Task: estimate the rVV10 result for MoPtTe4 (P-3m1).
Answer: density of states within about 0.2 eV of the Fermi level 0.604 states/eV per atom, spin polarisation near the Fermi level 22.93 % and largest spin moment on one atom 0.184 μB